| Formula | Space group | Case | Method | Remark | Result | measured |
|---|---|---|---|---|---|---|
| Ni2 Sc2 Si1 | Immm, No. 71 | biaxially strained by -1.5% in the (001) plane | r²SCAN | - | volume 15.0 Å³/atom | - |
| Au1 Ga1 O8 Se2 | C2/m, No. 12 | - | HSE06 | - | electron effective mass 0.48 m_e | - |
| Mg5 O6 Zn1 | P6̄m2, No. 187 | biaxially strained by +1% in the (112̄0) plane | PET-OMAD-S (machine-learned potential) | - | volume 11.2 Å³/atom | - |
| As2 Ga3 In1 Sb2 | Amm2, No. 38 | - | PET-MAD-S 1.6 (machine-learned potential) | - | bulk modulus 53 GPa | - |
| B2 Ge1 Mg1 O6 | R3̄, No. 148 | - | r²SCAN+rVV10 | - | calculated band gap 5.32 eV | - |
| ZnSe2C2O6F6 | R-3 | - | r²SCAN+D3(BJ) | - | volume 13.9 Å³/atom | - |
| Ni1 Si2 Sr1 | R3m, No. 160 | - | r²SCAN+rVV10 | - | density of states within about 0.2 eV of the Fermi level 0.310 states/eV per atom; mean Fermi velocity 4.837 10⁵ m/s | - |
| Ge2 Rh3 | P3̄m1, No. 164 | - | optB88-vdW | - | formation energy -0.43 eV/atom | - |
| Br2 Pt1 | P2₁/c, No. 14 | - | WC | doubtful: it includes the strain energy of another functional's geometry | formation energy -0.32 eV/atom | Br2 Pt1 (phase not stated): formation enthalpy -80 kJ/mol (298 K) |
| bixbyite In2O3 | Ia-3 | -1.5% biaxial strain in the (111) plane | HSE06 | - | calculated band gap 2.70 eV | unstrained In2O3 (Ia-3): band gap 2.89 eV |
| Al1 Li1 S2 | I4̄2d, No. 122 | - | PET-OMat-S+D3(BJ) (machine-learned potential) | - | elastic constant C44 37.12 GPa; Poisson's ratio (Hill average) 0.300; longitudinal speed of sound in a polycrystal 6.264 km/s; transverse speed of sound in a polycrystal 3.349 km/s; elastic Debye temperature 416.3 K | - |
| In1 N2 Sc1 | P4̄m2, No. 115 | uniaxial [001] strain of -1.5% | sX-LDA | - | calculated band gap 1.92 eV | - |
| Al1 Ga1 N4 Sc2 | C2/m, No. 12 | biaxially strained by +2.4% in the (001) plane | r²SCAN | - | volume 10.4 Å³/atom | - |
| TiV2Ru | F-43m | - | mBEEF | - | volume 13.7 Å³/atom | - |
| KBa2SbO5 | Immm | - | r²SCAN | - | calculated smallest direct gap 3.294 eV | - |
| Ge3 Si1 | P4̄m2, No. 115 | - | PBEsol | - | calculated smallest direct gap 0.570 eV | - |
| Ag2 O6 P1 V1 | C2/m, No. 12 | biaxially strained by -1% in the (010) plane | HSE06 | - | calculated band gap 3.18 eV | - |
| B1 Ga1 N2 | P4̄m2, No. 115 | - | PBEsol | doubtful: two programs disagree under PBEsol | mean lattice thermal conductivity at 300 K 88.47 W/(m K); lattice thermal conductivity along the c axis at 300 K 75.03 W/(m K) | - |
| MnP-type NiSi | Pnma, No. 62 | +2% (100) biaxial strain, out-of-plane dimension fixed | MS-PBEl | - | energy relative to the unstrained cell 10.73 meV/atom; mean in-plane stress, positive in tension 6.898 GPa | - |
| Ba1 Cd1 O2 | P3₁21, No. 152 | lattice parameters set to BaZnO₂ values | r²SCAN+D3(BJ) | without LO-TO splitting | highest zone-center phonon 692 cm-1 | - |
| MgCdTe2 | Pm | - | r²SCAN+D3(BJ) | - | mean electronic relative permittivity 5.922; long-wavelength refractive index (mean over directions) 2.434 | - |
| Al5 Bi2 P1 Sb2 | R3m, No. 160 | biaxially strained by +1.6% in the (0001) plane | HSE06 | - | calculated band gap 0.36 eV | - |
| Bi1 Br2 Ca1 Cl1 Pb2 | P4/mmm, No. 123 | - | PET-OMAD-S (machine-learned potential) | - | bulk modulus 32 GPa | - |
| Au1 In1 Zr1 | F4̄3m, No. 216 | lattice parameters set to TiAuIn values | r²SCAN | - | mean distance to the nearest neighbour 2.726 Å; mean distance from the Zr site to its 4 nearest neighbours 2.726 Å | - |